Calculated properties

Formula & Symmetry & System & Theory & Remark & Result \\
\hline
hydrolytic Si–N scission mediated by aqueous H$_3$PO$_4$ in a SiF$_3$-N(SiH$_3$)$_2$ cluster representing silicon nitride & - & associative pathway, 3 additional explicit waters, etchant concentration 1 mol/L & LC-ωPBE-D3(BJ)/SMD//B3LYP-D4 & this method missed its lab check; in ωB97M-V/SMD it lies below a neighboring minimum, so is no barrier from that side & Gibbs free energy change from the isolated reactants to the second transition state (involving 2 H transfers) at 25 °C 19.6 kJ mol⁻¹ \\
adsorbate-free InP(110) & - & reaction Te (adatom) + P (top layer) → Te (top layer) + P (adatom) (an adatom's exchange into the top layer), in-plane supercell area 1.47 nm² & rev-vdW-DF2//r²SCAN+rVV10 & not checked against measurements & reaction energy (negative = exothermic) 0.57 eV; reaction energy to the product at the most stable site found 0.47 eV \\
the gas-phase ion-pair formation e⁻ + MoSF4 → MoSF3⁺ + F⁻ + e⁻ & - & - & B2GP-PLYP-D3(BJ)//ωB97X-D3(BJ) & not checked against measurements & reaction threshold energy from thermochemistry at 0 K 9.47 eV \\
polar Pca2₁ phase of Hf$_{0.5}$Zr$_{0.5}$O$_2$ with 12.5 cat.% Sc and compensating vacancies on 3.12% of O sites & - & (111) film, +2% epitaxial strain, one Hf$_{14}$Zr$_{14}$Sc$_4$O$_{62}$ SQS supercell & DFT-PBEsol & not checked against measurements; the polar phase is strongly distorted & orientationally averaged static dielectric constant, clamped cell 33.9; ε$_⊥$ (static, normal to the film plane, fixed strain) 30.1; average high-frequency dielectric constant ε$_∞$ 5.21; ε$_a$ at fixed strain (static, long axis) 22.4; static dielectric tensor component ε$_{22}$ at constant strain 31.7; static relative permittivity ε$_r$ along the polar c-axis at constant strain 47.5 \\
a-InGaZnO$_4$ cooled at a rate of 270 × 10¹² K/s & - & H atom (of a hydroxyl; nearest O at 1.022 and 1.55 Å; its O has In at 2.12 Å (which has 6 O), In at 2.30 Å (6 O), In at 2.41 Å (4 O)) at interstitial H (charge -1; as a hydroxyl; nearest metals Zn at 2.6 Å, In at 2.7 Å, In at 2.7 Å, In at 2.7 Å and In at 2.9 Å) & LAK on r²SCAN geometries & such values missed their lab check, which had only other elements; a learned potential made the glass; it may ionize in a larger cell; metals trap two of the electrons, and in HSE06 such forms are almost never as stable as charge +1 & NQCC C_Q for ²H 0.143 MHz; electric field gradient asymmetry parameter 0.06 \\
amorphous indium gallium zinc oxide with an atomic ratio of In:Ga:Zn = 5:1:6 & - & H atom (neighbours In at 1.80 Å (which has 4 O), In at 2.22 Å (5 O); nearest O at 2.63 and 2.67 Å) at an O vacancy holding one H (charge 0; as H on metal; the missing O was bonded to 3 In and 1 Ga; nearest metals In at 2.2 Å, Ga at 2.5 Å, In at 2.7 Å, In at 2.9 Å and Zn at 3.4 Å) & DFT-r2SCAN & not checked against measurements; a learned potential made the glass; it may ionize in a larger cell; this form is never the stable one in HSE06 & isotropic hyperfine coupling a$_{iso}$(¹H) 11 MHz; ¹H A-tensor principal value (smallest by absolute value) 10.4 MHz; ¹H hyperfine interaction along the principal axis of second-strongest coupling 10.5 MHz; ¹H A-tensor principal value (largest by absolute value) 12.0 MHz \\
a-SiCN:H with 39 at.% H (modeled as Si$_{36}$N$_{22}$C$_{28}$H$_{54}$) & - & reaction Si-N + HCl → Si-Cl + H-N of one molecule with one Si-N bond, single representative site, d(Si–N) = 1.77 Å, attacked Si coordination: 1 N + 3 C, leaving N coordination: 3 Si, ∠Si–N–Si = 113° and 119° to the breaking bond & rev-vdW-DF2 on r²SCAN+rVV10 geometries & the same calculation in r2SCAN+rVV10 missed its lab check on reaction energies; the glass is a bond-switching model & net reaction energy E$_{rxn}$ (reference: molecule in vacuum and empty glass matrix, negative values favorable) 0.69 eV \\
diamond cubic silicon & Fd-3m, #227 & interstitial titanium atom (Ti$_{i}$), charge state +1, 3 unpaired electrons, free-carrier scattering neglected & r²SCAN + T-matrix and Boltzmann transport & this method missed its lab check on dopants that give free carriers; leaves out scattering by the defect's spin or reorientation & critical defect density n$_c$ for a 10% loss of lattice thermal conductivity (LTC) at 300 K 1.2e+19 per cm³; critical defect density n$_c$ for a 50% loss of lattice thermal conductivity (LTC) at 300 K 1.7e+20 per cm³ \\
(111)-oriented iridium with a clean surface & - & etch step NF3(g) → F (on 1 Ir) + NF2 (on 1 Ir) (NF3 breaking its N-F bond), 1.02 nm² slab cell & RPBE//r²SCAN+rVV10 & not checked against measurements & E$_{ads}$ of the reactant prior to reaction (more negative = stronger binding) 0.48 eV; reaction energy relative to the separated reactants -1.06 eV \\
pair of neutral C and Hf atoms in vacuum & - & lowest state found, impact parameter b = 0, vs. E$_{cm}$ & scalar-relativistic CCSD(T) & not checked against measurements; lacks spin-orbit coupling, which matters here; less sure, as one determinant describes the pair poorly & distance of closest approach at 30 eV 1.048 angstrom \\
gaseous La(iPrCp)2 & - & name: bis(isopropylcyclopentadienyl)lanthanum & binary-encounter-Bethe (BEB) theory on Hartree-Fock orbitals with an ωB97M-V threshold & not checked against measurements; Hartree-Fock's electronic state may differ from DFT's & electron-impact TICS at 8 eV 3.36 Å²; electron-impact TICS at 10 eV 5.34 Å²; electron-impact TICS at 12 eV 7.51 Å²; electron-impact TICS at 15 eV 11.0 Å²; electron-impact TICS at 20 eV 19.1 Å²; electron-impact TICS at 30 eV 31.0 Å² \\
initially bare NiSi(010), in the setting Pnma, whose b is the shortest axis, after adsorbing 10.6 F per nm² & - & reaction HF(g) → F(surface) + 1/2 H2(g), 1.13 nm² cell & r²SCAN+rVV10 & not checked against measurements; a rebuilt layer, which a real surface needn't reach; the starting surface has a lower form & average reaction energy from zero to this coverage -1.46 eV \\
rutile TiO2 with 1 Al for Ti and 1 F for O in 8 formula units & - & lowest arrangement found, stress-free, space group Cm, the ideal rutile cell's axes a ≤ b & PBEsol on r²SCAN+rVV10 geometries & this method missed its lab check & optical dielectric constant along the a axis 6.31; relative permittivity at optical frequencies for E ∥ b 6.31; ε^∞_cc 7.38 \\
amorphous SiO$_2$ film surface with an areal OH density of 4.1/nm² & - & reaction O-H* + SiHCl3 → O-SiCl3* + H2, in-plane cell area 1.45 nm² & r²SCAN+rVV10 & one patch of a glass that a learned potential made; the slab has a lower form & H-H separation at the saddle point (bond formed in the reaction) 1.46 angstrom; Si–O separation at the saddle point for the bond that forms 1.73 angstrom; H–O separation at the saddle point for the bond that forms 1.07 angstrom; O-H interatomic distance at the TS geometry (shorter of two bonds broken in the reaction) 1.00 angstrom; longer of the two scissile O–H bond lengths in the TS geometry 1.39 angstrom; Si–H separation at the saddle point for the bond that breaks 1.53 angstrom \\
B-doped SiGe (F-43m, 8.7×10²⁰ cm⁻³, 3.7% of Ge sites substituted) & - & ordered alloy, neutral dopants in a periodic supercell, undoped r2SCAN lattice parameters, without SOC & LAK on r²SCAN geometries & not checked against measurements & energy of the VBM above the Fermi level for the undoped host at the same hole concentration, assuming rigid bands 0.321 eV; rigid-band DOS at E$_F$ of the host at the same p-type carrier concentration 4.4e+21 per eV per cm³ \\
α-germanium & - & substitutional bromine dopant (BrGe), charge state +1 & DFT-r2SCAN & rough, as its electronic state depends on the k-points; rough, as an atom is too loosely held to be harmonic & spring constant for stretching between bromine and the closest germanium atom 0.8 eV/Å²; bond-stretching force constant between bromine and each of its 2nd to 4th closest germanium atoms 0.5 eV/Å² \\